Relaxed structures from a DFT study of these cases:
- P on Si's site with added H near the interface of SiO2 on the polar faces of 4H-SiC
- P on Si's site near the interface of SiO2 on the polar faces of 4H-SiC

They can include metastable forms and reference structures, such as a clean host or a free molecule. Learned potentials proposed many of the starting structures, and made any amorphous part.

A periodic cell (C91H9O63PSi119, charge +1, net moment 1 μB), relaxed in r2SCAN:
283
Lattice="11.0972 0 0 -0.4268 11.089 0 -0.8096 0.6209 25.9901" pbc="T T T"
C 4.061 4.637 0.5
C 4.931 1.636 0.643
C 3.17 7.626 0.618
C 7.96 1.042 0.729
C 0.972 5.303 0.721
C 6.158 6.865 0.693
C 8.277 9.028 0.697
C 10.85 0.114 0.756
C 1.886 2.385 0.753
C 10.013 3.053 0.778
C 7.034 3.892 0.771
C 9.184 6.068 0.809
C 0.183 8.29 0.796
C 5.303 9.818 0.778
C 2.317 10.562 0.751
Si 3.625 2.901 1.226
Si 2.754 5.855 1.161
Si 6.596 2.177 1.338
Si 5.739 5.132 1.285
Si 7.854 7.322 1.343
Si 4.877 8.086 1.323
Si 1.896 8.819 1.332
Si 7.034 10.323 1.26
Si 1.459 0.664 1.369
Si 0.605 3.581 1.375
Si 8.738 4.319 1.382
Si -0.224 6.587 1.427
Si 9.983 9.501 1.368
Si 4.033 11.044 1.353
Si 9.633 1.367 1.486
C 2.752 5.846 3.122
C 6.596 2.155 3.229
C 3.621 2.903 3.158
C 5.73 5.115 3.19
C 7.877 7.321 3.229
C 4.879 8.074 3.211
C 1.907 8.807 3.225
C 7.036 10.315 3.186
C 4.035 11.039 3.235
C 1.47 0.672 3.253
C 9.603 1.392 3.324
C 0.62 3.613 3.258
C 8.737 4.359 3.258
C -0.22 6.574 3.284
C 10.002 9.524 3.253
Si 6.172 0.434 3.848
Si 3.186 1.183 3.845
Si 5.311 3.391 3.833
Si 2.341 4.129 3.814
Si 7.44 5.597 3.847
Si 4.45 6.343 3.815
Si 1.498 7.074 3.844
Si 6.594 8.573 3.826
Si 0.212 1.9 3.911
Si 8.3 2.637 3.882
Si 10.446 4.847 3.885
Si 9.584 7.806 3.879
Si 3.608 9.309 3.854
Si 0.623 10.03 3.867
Si 8.729 10.755 3.887
C 6.172 0.425 5.746
C 5.315 3.386 5.74
C 2.344 4.13 5.735
C 7.444 5.6 5.745
C 4.456 6.346 5.727
C 1.495 7.076 5.748
C 6.594 8.569 5.732
C 3.188 1.18 5.753
C 0.204 1.903 5.791
C 8.299 2.638 5.769
C 10.444 4.854 5.771
C 9.588 7.811 5.767
C 3.611 9.308 5.755
C 0.628 10.035 5.766
C 8.729 10.762 5.774
Si 1.488 0.675 6.39
Si 9.583 1.405 6.38
Si 6.588 2.146 6.37
Si 3.616 2.899 6.379
Si 0.64 3.634 6.38
Si 8.729 4.367 6.371
Si 5.733 5.114 6.356
Si 2.765 5.848 6.378
Si -0.215 6.581 6.37
Si 7.869 7.331 6.356
Si 4.888 8.071 6.359
Si 1.911 8.802 6.38
Si 10.019 9.537 6.382
Si 7.017 10.286 6.376
Si 4.04 11.033 6.376
C 5.732 5.115 8.249
C 7.868 7.34 8.244
C 1.489 0.679 8.284
C 9.584 1.407 8.262
C 6.584 2.14 8.263
C 3.618 2.895 8.287
C 0.643 3.636 8.27
C 8.732 4.368 8.258
C 2.764 5.848 8.287
C -0.213 6.585 8.258
C 4.891 8.07 8.262
C 1.912 8.802 8.28
C 10.024 9.544 8.268
C 7.016 10.294 8.271
C 4.038 11.03 8.28
Si 9.163 6.115 8.841
Si 7.877 0.931 8.899
Si 4.886 1.66 8.933
Si 1.914 2.409 8.919
Si 10.035 3.126 8.867
Si 7.001 3.868 8.851
Si 4.04 4.616 8.923
Si 1.057 5.354 8.917
Si 6.164 6.833 8.878
Si 3.194 7.572 8.911
Si 0.203 8.304 8.897
Si 8.307 9.069 8.868
Si 5.312 9.793 8.899
Si 2.337 10.529 8.906
Si -0.652 11.275 8.888
C 10.036 3.124 10.747
C 6.991 3.854 10.714
C 9.152 6.127 10.713
C 7.883 0.937 10.819
C 1.913 2.417 10.83
C 4.049 4.618 10.842
C 1.056 5.352 10.837
C 6.166 6.831 10.787
C 3.202 7.574 10.832
C 0.2 8.294 10.8
C 8.311 9.086 10.756
C 5.314 9.793 10.814
C 2.334 10.526 10.801
C -0.649 11.283 10.779
C 4.883 1.655 10.873
Si 8.709 4.375 11.195
Si 7.874 7.355 11.316
Si 1.486 0.683 11.401
Si 9.605 1.421 11.422
Si 5.788 5.089 11.425
Si -0.259 6.559 11.419
Si 4.913 8.069 11.432
Si 1.905 8.803 11.42
Si 10.033 9.559 11.374
Si 7.023 10.301 11.386
Si 6.605 2.166 11.456
Si 3.604 2.907 11.503
Si 0.61 3.628 11.462
Si 2.774 5.85 11.468
Si 4.022 11.004 11.474
C 8.705 4.324 12.941
C 7.886 7.617 13.168
C 1.496 0.677 13.261
C 5.809 5.031 13.309
C -0.32 6.517 13.34
C 1.897 8.79 13.3
C 10.062 9.581 13.256
C 7.001 10.309 13.313
C 9.624 1.392 13.377
C 6.626 2.153 13.401
C 0.58 3.616 13.411
C 2.8 5.878 13.383
C 4.99 8.084 13.423
C 4.018 10.977 13.407
C 3.576 2.909 13.477
H 7.652 6.709 13.797
Si 9.628 7.88 13.832
Si 8.418 2.731 13.89
Si 10.199 4.724 13.915
Si 1.416 7.075 13.922
P 6.65 8.663 13.872
Si 0.653 10.059 13.887
Si 8.765 10.765 13.911
Si 6.138 0.448 13.986
Si 3.16 1.144 13.972
Si 0.248 1.862 13.99
Si 5.323 3.38 13.983
Si 4.59 6.284 13.964
Si 2.253 4.197 14.061
Si 3.56 9.228 14.059
Si 7.589 5.026 14.223
C 8.873 3.983 15.278
H 1.251 7.17 15.367
O 6.913 8.603 15.449
O 9.452 7.928 15.457
O 0.673 10.208 15.535
O 8.699 10.51 15.543
O 6.051 0.404 15.598
O 2.956 1.017 15.602
O 0.425 1.647 15.649
O 5.517 3.624 15.618
O 4.79 6.17 15.59
O 1.974 4.482 15.67
O 3.337 8.925 15.664
Si 8.434 9.009 16.106
Si 1.529 0.542 16.236
H 8.907 3.918 16.358
Si 5.174 4.912 16.559
H 10.375 1.77 17.113
Si 2.376 5.123 17.118
O 2.418 6.74 17.105
Si 3.066 8.231 17.133
Si 6.195 0.713 17.172
O 7.418 1.749 17.34
O 3.857 4.554 17.417
O 6.258 5.279 17.689
O 8.617 8.91 17.668
O 4.853 1.414 17.759
O 4.526 8.143 17.803
O 1.215 11.505 17.833
O 6.053 10.356 17.865
O 9.984 1.5 17.954
O 2.085 9.112 18.068
O 1.477 4.566 18.338
Si 8.577 2.119 18.41
O 8.693 3.741 18.549
O 8.908 6.458 18.704
Si 5.541 9.039 18.674
Si 8.337 7.956 18.952
Si 1.462 10.326 18.951
O 6.73 8.033 19.102
Si 4.532 2.192 19.156
O 2.972 2.587 19.276
Si 5.864 5.015 19.287
O 5.479 3.454 19.401
Si 8.68 5.054 19.506
O 0.036 10.013 19.625
Si 1.863 3.686 19.666
O 8.132 1.403 19.788
H 4.804 5.897 19.761
O 4.8 9.542 19.995
O 0.507 2.98 20.201
O 7.209 5.206 20.167
O 9.03 8.596 20.242
O 2.471 10.668 20.189
O 4.945 1.149 20.309
O 9.795 4.863 20.649
Si 4.024 10.758 20.7
Si 10.078 9.687 20.809
O 2.423 4.633 20.883
Si 8.652 1.147 21.294
Si -0.531 3.591 21.304
O 9.246 10.975 21.321
O 9.496 2.469 21.722
O 1.048 6.686 21.747
O -0.234 9.012 22.05
O 7.335 0.914 22.221
Si 1.643 5.238 22.18
O 4.501 10.656 22.243
O 0.4 4.207 22.501
Si 0.195 7.632 22.749
Si 5.609 11.513 23.082
O 9.964 6.796 23.197
O 2.525 5.507 23.509
O 5.213 1.568 23.836
O 1.145 7.921 24.034
O 8.832 4.464 24.094
O 4.112 3.703 24.22
O 9.767 2.036 24.311
O 5.079 5.992 24.306
O 3.938 8.186 24.262
O 6.682 8.244 24.272
O 2.388 10.121 24.328
O 8.704 10.381 24.326
O 6.151 10.646 24.319
O -0.003 11.235 24.326
O 2.614 1.59 24.363
Si 9.59 5.88 24.468
Si 3.679 5.178 24.604
Si 4.069 2.208 24.75
Si 5.322 7.515 24.813
Si 2.443 8.564 24.757
Si 7.317 9.668 24.834
Si 1.496 11.322 24.897
Si 9.631 11.629 24.88
Si 8.798 3.125 25.039
O 7.447 2.142 25.321
O -0.092 5.668 25.281
O 8.551 6.769 25.351
H 0.995 3.019 25.647
H 6.256 4.502 25.666
H -0.646 8.863 25.69
H 4.459 10.449 25.676

A periodic cell (C91H9O63PSi119, charge +1, net moment 1 μB), relaxed in r2SCAN:
283
Lattice="11.0972 0 0 -0.4268 11.089 0 -0.8096 0.6209 25.9901" pbc="T T T"
C 4.06 4.631 0.501
C 4.93 1.629 0.639
C 3.171 7.621 0.628
C 7.957 1.037 0.73
C 0.969 5.297 0.721
C 6.156 6.859 0.698
C 8.274 9.023 0.698
C 10.847 0.107 0.756
C 1.883 2.378 0.751
C 10.009 3.047 0.777
C 7.029 3.885 0.774
C 9.18 6.062 0.809
C 0.18 8.284 0.797
C 5.301 9.811 0.777
C 2.315 10.555 0.75
Si 3.623 2.893 1.223
Si 2.751 5.848 1.162
Si 6.592 2.17 1.341
Si 5.735 5.125 1.288
Si 7.851 7.317 1.346
Si 4.876 8.08 1.328
Si 1.893 8.814 1.335
Si 7.03 10.317 1.261
Si 1.456 0.657 1.368
Si 0.601 3.574 1.373
Si 8.733 4.312 1.382
Si -0.229 6.58 1.426
Si 9.98 9.495 1.369
Si 4.03 11.038 1.352
Si 9.629 1.36 1.485
C 2.745 5.837 3.121
C 6.588 2.145 3.232
C 3.615 2.892 3.157
C 5.723 5.106 3.192
C 7.87 7.314 3.232
C 4.873 8.066 3.214
C 1.899 8.8 3.227
C 7.028 10.306 3.187
C 4.03 11.03 3.235
C 1.463 0.663 3.253
C 9.595 1.383 3.324
C 0.612 3.603 3.256
C 8.729 4.35 3.259
C -0.228 6.566 3.283
C 9.994 9.516 3.253
Si 3.179 1.172 3.846
Si 5.304 3.381 3.835
Si 2.334 4.118 3.81
Si 7.432 5.589 3.848
Si 4.443 6.335 3.815
Si 1.49 7.066 3.841
Si 6.586 8.566 3.829
Si 6.165 0.423 3.853
Si 0.203 1.889 3.91
Si 8.292 2.627 3.883
Si 10.438 4.838 3.882
Si 9.576 7.799 3.88
Si 3.601 9.301 3.856
Si 0.612 10.022 3.869
Si 8.719 10.746 3.889
C 5.306 3.374 5.744
C 2.334 4.115 5.727
C 7.434 5.591 5.746
C 4.446 6.336 5.726
C 1.483 7.066 5.742
C 6.582 8.56 5.736
C 6.162 0.411 5.753
C 3.177 1.165 5.756
C 0.191 1.889 5.791
C 8.289 2.627 5.771
C 10.434 4.843 5.767
C 9.575 7.803 5.768
C 3.599 9.297 5.756
C 0.611 10.025 5.768
C 8.714 10.75 5.777
Si 1.473 0.662 6.394
Si 9.569 1.39 6.382
Si 6.578 2.131 6.374
Si 3.604 2.885 6.377
Si 0.63 3.62 6.371
Si 8.719 4.357 6.369
Si 5.722 5.105 6.356
Si 2.752 5.833 6.367
Si -0.227 6.572 6.363
Si 7.856 7.322 6.357
Si 4.876 8.06 6.364
Si 1.896 8.794 6.374
Si 10.001 9.528 6.389
Si 7.006 10.272 6.389
Si 4.029 11.019 6.383
C 5.719 5.107 8.249
C -0.229 6.576 8.247
C 7.852 7.33 8.243
C 1.471 0.666 8.29
C 9.564 1.388 8.265
C 6.573 2.12 8.268
C 3.605 2.879 8.284
C 0.63 3.619 8.256
C 8.719 4.356 8.257
C 2.744 5.829 8.267
C 4.873 8.057 8.271
C 1.89 8.795 8.267
C 9.999 9.534 8.283
C 7.005 10.274 8.292
C 4.027 11.014 8.29
Si 6.983 3.852 8.841
Si 9.147 6.113 8.832
Si 7.863 0.908 8.92
Si 4.872 1.646 8.937
Si 1.9 2.397 8.918
Si 10.026 3.106 8.851
Si 4.023 4.603 8.909
Si 1.037 5.338 8.896
Si 6.156 6.826 8.888
Si 3.16 7.555 8.888
Si 0.184 8.297 8.889
Si 8.287 9.043 8.898
Si 5.301 9.779 8.92
Si 2.322 10.517 8.909
Si -0.671 11.266 8.902
C 10.031 3.099 10.722
C 6.974 3.839 10.699
C 9.139 6.125 10.699
C 1.897 2.409 10.832
C 4.028 4.605 10.823
C 1.028 5.332 10.808
C 6.158 6.83 10.806
C 3.143 7.549 10.781
C 0.172 8.292 10.784
C 8.293 9.045 10.811
C 5.305 9.772 10.846
C 2.319 10.516 10.806
C -0.673 11.279 10.802
C 7.867 0.904 10.856
C 4.87 1.642 10.876
Si 8.712 4.356 11.119
Si 1.47 0.676 11.409
Si 5.761 5.086 11.393
Si 2.736 5.825 11.433
Si -0.267 6.557 11.389
Si 7.87 7.319 11.402
Si 4.839 8.038 11.409
Si 1.869 8.791 11.405
Si 10.013 9.55 11.39
Si 9.583 1.428 11.453
Si 6.593 2.153 11.459
Si 3.591 2.897 11.5
Si 0.59 3.617 11.455
Si 7.021 10.254 11.454
Si 4.013 10.99 11.482
C 8.714 4.363 12.85
C 1.484 0.685 13.271
C 5.806 5.08 13.278
C 2.726 5.803 13.339
C -0.279 6.517 13.295
C 4.569 7.946 13.262
C 1.804 8.789 13.284
C 10.026 9.582 13.264
C 9.595 1.482 13.435
C 6.618 2.154 13.399
C 0.546 3.622 13.417
C 7.959 7.323 13.377
C 7.095 10.261 13.417
C 4.019 10.954 13.413
C 3.579 2.914 13.471
Si 8.346 2.885 13.902
Si 10.186 4.79 13.868
Si 7.616 5.433 13.86
Si 4.462 6.227 13.903
Si 1.417 7.048 13.898
Si 9.709 7.842 13.877
H 5.505 8.244 13.904
Si 0.616 10.066 13.891
Si 6.152 0.416 14.009
Si 3.17 1.144 13.975
Si 0.24 1.885 14.007
Si 5.342 3.401 13.974
Si 3.443 9.211 14.018
Si 8.82 10.833 13.962
Si 2.22 4.17 14.057
P 7.029 8.626 14.175
C 8.714 4.404 15.181
H 1.285 7.115 15.346
O 4.78 6.175 15.528
O 9.796 8.014 15.511
O 0.686 10.226 15.54
O 6.062 0.436 15.614
O 2.978 1.025 15.607
O 5.516 3.632 15.599
O 3.322 8.937 15.639
O 8.946 10.619 15.604
O 0.457 1.677 15.665
O 1.988 4.485 15.671
O 7.34 8.657 15.728
Si 1.551 0.557 16.244
Si 8.87 9.128 16.242
H 8.697 4.434 16.267
Si 5.185 4.93 16.516
H 10.432 1.799 17.123
Si 2.404 5.138 17.111
O 2.477 6.756 17.105
Si 3.108 8.255 17.119
Si 6.246 0.792 17.17
O 7.473 1.83 17.306
O 3.888 4.572 17.404
O 6.285 5.311 17.629
O 4.597 8.229 17.746
O 4.905 1.487 17.759
O 9.038 9.03 17.804
O 1.235 11.502 17.841
O 6.146 10.452 17.867
O 10.028 1.54 17.962
O 2.117 9.111 18.068
O 1.511 4.588 18.337
Si 8.626 2.184 18.393
O 8.756 3.806 18.507
Si 5.643 9.102 18.612
O 9.027 6.512 18.692
O 6.887 8.125 18.936
Si 8.499 8.021 18.969
Si 1.509 10.326 18.96
Si 4.582 2.243 19.167
Si 5.911 5.072 19.236
O 3.019 2.623 19.299
O 5.518 3.517 19.411
Si 8.745 5.108 19.477
Si 1.898 3.719 19.671
H 4.862 5.976 19.7
O 0.105 10.014 19.686
O 8.167 1.481 19.777
O 4.923 9.565 19.966
O 7.262 5.287 20.101
O 0.544 3.008 20.206
O 2.562 10.668 20.159
O 5.01 1.177 20.295
O 9.08 8.588 20.347
O 9.827 4.889 20.645
Si 4.113 10.769 20.666
O 2.445 4.681 20.882
Si -0.972 9.715 20.86
Si 8.681 1.189 21.282
Si -0.499 3.619 21.304
O 9.276 11.016 21.304
O 9.529 2.501 21.728
O 1.054 6.723 21.759
O -0.204 9.061 22.124
O 7.367 0.944 22.214
Si 1.661 5.275 22.182
O 4.559 10.659 22.216
O 0.425 4.237 22.503
Si 0.198 7.649 22.778
Si 5.641 11.531 23.073
O 9.964 6.806 23.203
O 2.543 5.535 23.51
O 5.219 1.573 23.819
O 8.832 4.461 24.092
O 1.141 7.904 24.073
O 4.099 3.7 24.216
O 9.758 2.029 24.31
O 5.09 5.985 24.313
O 3.938 8.177 24.269
O 6.676 8.249 24.274
O 2.386 10.11 24.327
O 8.714 10.368 24.328
O 6.171 10.663 24.314
O -0.001 11.241 24.326
O 2.623 1.578 24.359
Si 9.586 5.879 24.467
Si 3.685 5.179 24.607
Si 4.074 2.203 24.742
Si 5.324 7.511 24.819
Si 2.445 8.557 24.77
Si 7.32 9.668 24.834
Si 1.499 11.315 24.896
Si 9.631 11.624 24.881
Si 8.793 3.122 25.038
O 7.439 2.142 25.321
O -0.098 5.659 25.282
O 8.543 6.763 25.351
H 0.991 3.01 25.646
H 6.251 4.494 25.669
H -0.65 8.859 25.692
H 4.459 10.44 25.674

A periodic cell (C91H9O63PSi119, charge +2), relaxed in r2SCAN:
283
Lattice="11.0972 0 0 -0.4268 11.089 0 -0.8096 0.6209 25.9901" pbc="T T T"
C 4.062 4.633 0.5
C 4.931 1.633 0.642
C 3.171 7.623 0.619
C 7.961 1.038 0.729
C 0.973 5.299 0.719
C 6.159 6.861 0.693
C 8.278 9.024 0.697
C 10.851 0.109 0.755
C 1.886 2.38 0.753
C 10.013 3.049 0.777
C 7.034 3.888 0.771
C 9.184 6.064 0.809
C 0.184 8.286 0.796
C 5.303 9.814 0.778
C 2.317 10.557 0.75
Si 3.626 2.897 1.222
Si 2.755 5.851 1.157
Si 6.595 2.173 1.335
Si 5.739 5.128 1.282
Si 7.855 7.318 1.341
Si 4.878 8.082 1.32
Si 1.897 8.816 1.329
Si 7.034 10.318 1.256
Si 4.033 11.041 1.35
Si 1.459 0.659 1.366
Si 0.605 3.577 1.37
Si 8.738 4.314 1.379
Si -0.224 6.583 1.424
Si 9.984 9.497 1.365
Si 9.634 1.362 1.483
C 2.752 5.842 3.122
C 6.596 2.15 3.23
C 3.62 2.898 3.158
C 5.73 5.11 3.191
C 7.877 7.317 3.231
C 4.88 8.07 3.212
C 1.907 8.803 3.226
C 7.035 10.309 3.186
C 4.035 11.034 3.236
C 1.47 0.667 3.254
C 9.603 1.387 3.325
C 0.62 3.608 3.257
C 8.737 4.355 3.259
C -0.22 6.57 3.285
C 10.002 9.519 3.254
Si 6.172 0.428 3.845
Si 3.186 1.178 3.841
Si 5.311 3.385 3.828
Si 2.342 4.125 3.808
Si 7.44 5.592 3.842
Si 4.449 6.339 3.81
Si 1.498 7.07 3.839
Si 6.593 8.569 3.822
Si 0.212 1.895 3.906
Si 8.3 2.631 3.876
Si 10.446 4.843 3.88
Si 9.584 7.802 3.875
Si 3.608 9.305 3.85
Si 0.622 10.025 3.865
Si 8.728 10.749 3.883
C 6.172 0.417 5.749
C 5.315 3.38 5.741
C 2.345 4.126 5.733
C 7.444 5.595 5.746
C 4.456 6.342 5.727
C 1.494 7.072 5.748
C 6.593 8.564 5.734
C 3.187 1.174 5.755
C 0.204 1.898 5.792
C 8.299 2.632 5.769
C 10.444 4.849 5.77
C 9.587 7.806 5.769
C 3.609 9.303 5.756
C 0.626 10.029 5.771
C 8.728 10.755 5.775
Si 5.731 5.109 6.347
Si 7.868 7.326 6.349
Si 1.485 0.669 6.387
Si 9.582 1.397 6.371
Si 6.587 2.138 6.362
Si 3.615 2.894 6.372
Si 0.642 3.629 6.37
Si 8.73 4.361 6.362
Si 2.764 5.844 6.371
Si -0.215 6.577 6.362
Si 4.886 8.066 6.353
Si 1.91 8.797 6.376
Si 10.015 9.532 6.381
Si 7.018 10.279 6.375
Si 4.038 11.027 6.372
C 5.729 5.111 8.248
C 7.866 7.333 8.245
C 1.485 0.674 8.29
C 9.582 1.396 8.259
C 6.583 2.13 8.262
C 3.616 2.889 8.288
C 0.647 3.632 8.264
C 8.732 4.36 8.259
C 2.762 5.845 8.287
C -0.212 6.582 8.257
C 4.889 8.066 8.266
C 1.911 8.798 8.283
C 10.019 9.538 8.28
C 7.018 10.284 8.283
C 4.037 11.024 8.284
Si 10.043 3.112 8.844
Si 6.995 3.859 8.832
Si 9.165 6.112 8.825
Si 7.878 0.923 8.896
Si 4.883 1.654 8.926
Si 1.913 2.405 8.914
Si 4.035 4.611 8.911
Si 1.057 5.35 8.908
Si 6.163 6.83 8.868
Si 3.192 7.569 8.907
Si 0.203 8.302 8.894
Si 8.304 9.055 8.877
Si 5.309 9.789 8.898
Si 2.334 10.525 8.904
Si -0.656 11.27 8.889
C 10.051 3.104 10.723
C 6.985 3.847 10.702
C 9.158 6.116 10.704
C 7.883 0.928 10.83
C 1.91 2.416 10.834
C 4.041 4.614 10.841
C 1.056 5.351 10.838
C 6.164 6.828 10.79
C 3.201 7.573 10.837
C 0.199 8.295 10.803
C 8.305 9.059 10.793
C 5.312 9.791 10.821
C 2.33 10.526 10.806
C -0.656 11.278 10.793
C 4.879 1.652 10.874
Si 8.725 4.349 11.114
Si 7.874 7.316 11.325
Si 1.482 0.682 11.403
Si 9.602 1.421 11.423
Si 6.599 2.158 11.442
Si 5.774 5.089 11.381
Si -0.255 6.564 11.404
Si 4.909 8.071 11.431
Si 1.904 8.806 11.421
Si 10.031 9.554 11.382
Si 7.019 10.289 11.393
Si 3.599 2.903 11.497
Si 0.609 3.627 11.456
Si 2.771 5.852 11.466
Si 4.018 11.002 11.474
C 8.74 4.292 12.856
C 7.893 7.543 13.233
C 1.49 0.687 13.266
C 5.798 5.055 13.292
C -0.317 6.534 13.329
C 1.893 8.797 13.305
C 10.054 9.591 13.269
C 7.007 10.29 13.325
C 9.615 1.417 13.419
C 6.617 2.159 13.4
C 0.563 3.632 13.423
C 2.8 5.881 13.389
C 4.988 8.087 13.433
C 4.016 10.982 13.41
C 3.569 2.919 13.478
Si 8.39 2.749 13.886
Si 10.193 4.772 13.884
Si 1.421 7.084 13.928
Si 9.653 7.894 13.855
P 6.635 8.656 13.909
Si 0.653 10.07 13.899
Si 8.76 10.772 13.937
Si 6.133 0.441 13.996
Si 3.158 1.147 13.98
Si 0.254 1.874 14.01
Si 5.305 3.37 13.999
Si 7.536 4.997 13.953
Si 4.569 6.304 13.975
H 7.695 6.735 13.993
Si 2.244 4.208 14.073
Si 3.552 9.238 14.07
C 8.738 4.234 15.228
H 1.24 7.169 15.371
O 9.455 7.929 15.476
O 6.916 8.593 15.476
O 0.668 10.221 15.544
O 6.058 0.405 15.603
O 2.961 1.019 15.607
O 5.525 3.635 15.614
O 4.833 6.173 15.586
O 8.695 10.511 15.563
O 0.44 1.665 15.663
O 1.965 4.491 15.677
O 3.335 8.927 15.668
Si 8.444 9.015 16.139
Si 1.535 0.549 16.255
H 8.685 4.234 16.313
Si 5.177 4.912 16.572
Si 2.371 5.129 17.13
O 2.428 6.745 17.096
Si 3.07 8.239 17.146
Si 6.214 0.713 17.183
H 10.425 1.813 17.168
O 7.443 1.75 17.32
O 3.855 4.558 17.409
O 6.269 5.279 17.687
O 8.634 8.916 17.693
O 4.873 1.414 17.764
O 4.537 8.15 17.798
O 1.221 11.508 17.846
O 6.077 10.352 17.862
O 9.996 1.494 17.971
O 2.085 9.117 18.073
O 1.477 4.57 18.346
Si 8.589 2.128 18.41
O 8.71 3.754 18.507
O 8.918 6.459 18.696
Si 5.551 9.041 18.679
Si 8.345 7.951 18.974
Si 1.461 10.325 18.969
O 6.736 8.028 19.102
Si 4.541 2.191 19.162
O 2.984 2.596 19.264
Si 5.883 5.012 19.295
O 5.493 3.453 19.39
Si 8.703 5.05 19.495
O 0.032 10.008 19.629
Si 1.872 3.686 19.675
O 8.126 1.427 19.786
H 4.824 5.898 19.764
O 4.802 9.551 19.989
O 0.523 2.967 20.206
O 7.234 5.195 20.162
O 2.472 10.666 20.201
O 4.944 1.151 20.316
O 9.035 8.584 20.264
O 9.819 4.851 20.629
Si 4.026 10.758 20.711
Si 10.079 9.687 20.821
O 2.431 4.638 20.884
Si 8.649 1.153 21.293
Si -0.517 3.584 21.307
O 9.239 10.978 21.308
O 9.501 2.47 21.72
O 1.048 6.689 21.746
O -0.229 9.018 22.06
O 7.334 0.916 22.218
Si 1.648 5.243 22.183
O 4.508 10.65 22.247
O 0.409 4.207 22.5
Si 0.196 7.632 22.754
Si 5.613 11.513 23.087
O 9.964 6.794 23.195
O 2.53 5.514 23.51
O 5.214 1.567 23.836
O 1.145 7.917 24.039
O 8.832 4.461 24.093
O 4.107 3.7 24.218
O 9.765 2.031 24.308
O 5.084 5.987 24.307
O 3.94 8.181 24.262
O 6.683 8.242 24.271
O 2.39 10.117 24.327
O 8.707 10.374 24.325
O 6.156 10.647 24.323
O -0.002 11.232 24.325
O 2.614 1.587 24.362
Si 9.59 5.877 24.467
Si 3.682 5.177 24.603
Si 4.067 2.206 24.747
Si 5.325 7.511 24.811
Si 2.445 8.561 24.756
Si 7.32 9.664 24.833
Si 1.497 11.318 24.894
Si 9.632 11.624 24.878
Si 8.798 3.121 25.037
O 7.446 2.138 25.321
O -0.092 5.663 25.28
O 8.552 6.766 25.352
H 0.995 3.013 25.647
H 6.256 4.498 25.666
H -0.645 8.859 25.691
H 4.459 10.444 25.675
